Ge2Ni2PdV in P4mm, under an applied pressure of 10 GPa / LDA / density of states within about 0.2 eV of the Fermi energy 0.868 states/eV per atom
PdPtZnZr in Imm2, with the lattice vectors of ZrPtNiZn / WC / density of states within about 0.2 eV of the Fermi energy 0.570 states/eV per atom / mean carrier speed at the Fermi energy 4.764 10⁵ m/s
Al6ScY2 in P6/mmm / HSE06 / density of states within about 0.2 eV of the Fermi energy 0.306 states/eV per atom
B19 IrMo in Pmma, -2% isotropic strain within the (001) plane / HSE06 / density of states within about 0.2 eV of the Fermi energy 0.556 states/eV per atom / mean carrier speed at the Fermi energy 6.496 10⁵ m/s / strain energy 28.71 meV/atom / average in-plane stress (tensile positive) -16.20 GPa
NbPt in P2/m / SCAN+rVV10 / density of states within about 0.2 eV of the Fermi energy 0.448 states/eV per atom
RhSn2 in Fm-3m, +2% biaxial strain in the (001) plane / r2SCAN / density of states within about 0.2 eV of the Fermi energy 0.370 states/eV per atom / mean carrier speed at the Fermi energy 8.583 10⁵ m/s / strain energy 7.826 meV/atom / average in-plane stress (tensile positive) 2.999 GPa
Cd3GaIn2Sr2Zn2 in C2 / r²SCAN+rVV10 / density of states within about 0.2 eV of the Fermi energy 0.402 states/eV per atom
Ti2Pd2LiAg in Amm2 / WC / density of states within about 0.2 eV of the Fermi energy 0.748 states/eV per atom
LaPdGaSn in R3m / MS2 / density of states within about 0.2 eV of the Fermi energy 0.475 states/eV per atom / mean carrier speed at the Fermi energy 5.348 10⁵ m/s
CuSnBi in P63mc / HISS / density of states within about 0.2 eV of the Fermi energy 0.351 states/eV per atom
ordered TaMo0.5W2.5 in P-4m2 / PBEsol / density of states within about 0.2 eV of the Fermi energy 0.389 states/eV per atom / Voigt–Reuss–Hill shear modulus 125.7 GPa / isotropic Young's modulus in the Voigt–Reuss–Hill (VRH) scheme 329.4 GPa / elastic tensor component C11 455.6 GPa / elastic tensor component C12 222.3 GPa / elastic tensor component C13 188.5 GPa
CaRhZn5 in P4/mmm / HSE06 / density of states within about 0.2 eV of the Fermi energy 0.427 states/eV per atom
Nb2S in P4/nmm, +2% [110] uniaxial strain / rev-vdW-DF2 / density of states within about 0.2 eV of the Fermi energy 0.646 states/eV per atom / strain energy 4.542 meV/atom / uniaxial stress (tension positive) 4.573 GPa
NiRuY2Zn in Imm2, -1% isotropic strain within the (001) plane / r²SCAN+rVV10 / density of states within about 0.2 eV of the Fermi energy 0.593 states/eV per atom / strain energy 1.691 meV/atom / average in-plane stress (tensile positive) -1.597 GPa
CoCu2Ni in P4/mmm / PBEsol / density of states within about 0.2 eV of the Fermi energy 1.477 states/eV per atom / mean carrier speed at the Fermi energy 1.978 10⁵ m/s / spin polarisation in the vicinity of the Fermi level -77.37 % / Voigt–Reuss–Hill shear modulus 67.07 GPa / isotropic Young's modulus in the Voigt–Reuss–Hill (VRH) scheme 180.4 GPa / elastic tensor component C11 243.3 GPa
Ti3VW2 in P4/mmm / r²SCAN+SOC (remark: not the ground state; doubtful) / density of states within about 0.2 eV of the Fermi energy 1.762 states/eV per atom
NbTa2W4 in R-3m / r2SCAN / density of states within about 0.2 eV of the Fermi energy 0.568 states/eV per atom
BN3Ti4 in Pm-3m, with the lattice vectors of Hf4BN3 / HSE06 / density of states within about 0.2 eV of the Fermi energy 0.359 states/eV per atom
BaPdZn2 in R-3m, with the lattice vectors of BaCuZn2 / HSE06 / density of states within about 0.2 eV of the Fermi energy 0.540 states/eV per atom / mean carrier speed at the Fermi energy 5.644 10⁵ m/s
aluminium diboride (AlB2) in P6/mmm, +0.5% [0001] uniaxial strain / HISS / density of states within about 0.2 eV of the Fermi energy 0.103 states/eV per atom / strain energy 0.349 meV/atom / uniaxial stress (tension positive) 2.366 GPa
In4K in I4/mmm / HSE06 / density of states within about 0.2 eV of the Fermi energy 0.275 states/eV per atom
HfNi2P2 in I4/mmm / BEEF-vdW / density of states within about 0.2 eV of the Fermi energy 0.393 states/eV per atom
A15 niobium-three-tin, +0.8% [001] uniaxial strain / r²SCAN-L / density of states within about 0.2 eV of the Fermi energy 1.384 states/eV per atom
AlNi3SrZn in P2/m / r2SCAN / density of states within about 0.2 eV of the Fermi energy 0.548 states/eV per atom / directionally averaged bare plasma frequency 4.322 eV / directionally averaged resistivity–mean free path product 12.88 10⁻¹⁶ Ω m²